Simulation summary

monoclinic Sc3FeMn2ZnNa3O10 in Cm was studied in DFT-r2SCAN, where its E_f equals -2.52 eV atom⁻¹. tetragonal W5Si2 in P4/nmm was studied in DFT-r2SCAN, where its E_f equals -0.13 eV atom⁻¹. Within r²SCAN+U, orthorhombic VNiF4 in Pmna is found to have an E_f of -2.33 eV atom⁻¹. triclinic GeSeS in P-1 was studied in r²SCAN+rVV10, where its E_f equals -0.35 eV atom⁻¹. monoclinic NbAsS5 in C2/c was studied in r²SCAN+rVV10, where its E_f equals -0.53 eV atom⁻¹. orthorhombic Zn3Sb2P4 in I212121 was studied in r²SCAN+rVV10, where its E_f equals -0.12 eV atom⁻¹. MgScHfTiO6 in R3 was studied in DFT-r2SCAN, where its E_f equals -3.42 eV atom⁻¹. Within r²SCAN+rVV10, monoclinic Ge2Bi5 in C2/m is found to have an E_f of 0.10 eV atom⁻¹. Within DFT-r2SCAN, tetragonal AlPtSc in I4mm is found to have an E_f of -0.95 eV atom⁻¹. triclinic WInO3 in P-1 (spin-restricted) was studied in DFT-r2SCAN, where its E_f equals -1.83 eV atom⁻¹. Within DFT-r2SCAN, orthorhombic WNbZrN5 in Pmmn is found to have an E_f of -1.07 eV atom⁻¹. tetragonal IrNi2Cr in I-4m2 was studied in DFT-r2SCAN, where its E_f equals -0.08 eV atom⁻¹.